Computed values

[r2SCAN+rVV10] Cs₂MgRu(CN)₆ (Fm3̄m): formation energy per atom = -0.45 eV atom⁻¹